DFT results

r²SCAN ΔSCF run on alpha-Al2O3 (space group R-3c), Ga on Al's site next to interstitial O, charge 0, atom: O with 1 O at 1.46 Å and 2 Al at 1.84 to 1.91 Å, part of the defect (remark: such values missed their lab check) finished: core-level O 1s binding-energy shift (relative to the perfect crystal) = 1.38 eV, initial-state part of the O 1s shift (relative to the perfect crystal) = 1.56 eV, final-state (screening) part of the O 1s shift (relative to the perfect crystal) = -0.18 eV